DFT results

Crystal	Symmetry	System	Theory	Volume [Å³/atom]
monoclinic SnGeSi$_{2}$O$_{8}$	Pm	2/2 SL	MACE-MPA-0+D3(BJ) (machine-learned potential)	9.4